DFT results

PBEsol+DMFT gives Zr2NiBiP (space group P63/mmc) a maximum dynamically screened moment of a d shell in the paramagnetic state of 0.048 μ_B, a maximum instantaneous local moment of a d shell of 0.996 μ_B and a quasiparticle mass enhancement of 1.038.
EAM (force field) gives Pt3Ag5 (space group Cmmm) (remark: without LO-TO splitting) an ω_max(Γ) of 199 cm^-1.
r²SCAN+D3(BJ) gives C6H16ClIN2Zn (space group C2/c) (at 2 GPa) a lattice parameter a of 21.79 Å, a unit-cell parameter b of 6.907 Å, a c of 14.29 Å, a crystallographic density Dx of 2.271 g cm⁻³, an avg. NN distance rNN of 1.247 Å and a distance from zinc to the closest atom in its first coordination shell of 2.063 Å.
r²SCAN+D3(BJ) gives C7H3F2P (space group P21/m) a crystallographic density Dx of 1.534 g cm⁻³, an avg. NN distance rNN of 1.248 Å, a lattice parameter a of 3.846 Å, a unit-cell parameter b of 7.652 Å, a c of 11.48 Å and a conventional-cell β of 90.16 °.